DFT results

Formula, Symmetry, System, Method, Remark, Result
LuPO4, I41/a, "(001) surface, 8.2 Å film", r²SCAN+rVV10, -, surface energy σ 1.11 J m-2
(100)-oriented VW₃N₄ surface, "Imm2, #44", 5.7 Å slab, DFT-HSE06, -, theoretical band gap 0.00 eV
Cs₂BaSrTe₂F₂, "P4mm, #99", -, DFT-r2SCAN, -, enthalpy of formation -2.32 eV per atom
KMgCl₃ (potassium magnesium chloride), "P4/mbm, #127", "neutral missing potassium atom, supercell size: 40 atoms, reference: pure elements", DFT-HSE06, doubtful: it includes the strain energy of another functional's geometry, formation enthalpy 6.14 eV
SiTe, P-3m1, "sheet, 4 layers", r²SCAN+rVV10, -, mean nearest-neighbour distance 2.672 Å; vertical distance between the top and bottom atoms 28.46 Å; mean interlayer distance 7.990 Å
Ba3TaSn2O9, P4/mmm, "neutral Ta interstitial, 30-atom cell", DFT-HSE06, -, mean density of states in a window of roughly ±0.4 eV centred on E_F 0.057 states/eV per atom
Ti₄WAl₂C₃, "R3m, #160", "neutral tungsten-on-aluminum antisite (next to 6 Al and 6 Ti), 40 atoms per supercell", DFT-r2SCAN, -, average displacement of first-nearest-neighbor atoms away from the defect site -0.010 Å; displacement d_max of the most displaced host atom 0.042 Å
MgYSc, P4/nmm, "(100) surface, 8.4 Å film", optB88-vdW, doubtful: it includes the strain energy of another functional's geometry, surface energy σ 1.23 J m-2